Computed values

Compound	Case	Theory	Remark	E<sub>a</sub> relative to separately adsorbed reactants [eV]
reaction Ru(dmpd)* + O* → Ru* + CH3C(CH2)CHC(CH3)CH2O* on Ru(0001)	dmpd: 2,4-dimethylpentadienyl	RPBE//rev-vdW-DF2	the saddle is only one stage's, and another may be higher; DFT didn't follow the whole path; the saddle is mainly another motion than the bond's breaking	2.54
CH<sub>2</sub>C(CH)N* + O* → CHC(CH)N* + OH* on Mo(111)	-	rev-vdW-DF2	this method missed its lab check	1.55